First-principles data

Within r2SCAN+rVV10, triclinic C22H20Ag2F6N4O6S2 (space group #2) is found to have a dE_g/dP of -77.5 meV/GPa, a theoretical dE_g/d ln V of 1.17 eV, a theoretical dE_g^dir/d ln V of 1.10 eV and a hydrostatic bulk modulus of 15.1 GPa.

CsFe2S3 (space group Cmcm) was studied in r2SCAN+rVV10, where its dE_g/dP equals -33.0 meV/GPa, its theoretical dE_g/d ln V equals 0.62 eV, its theoretical dE_g^dir/d ln V equals 0.37 eV, its d ln M/d ln V equals 0.19 and its hydrostatic bulk modulus equals 18.7 GPa.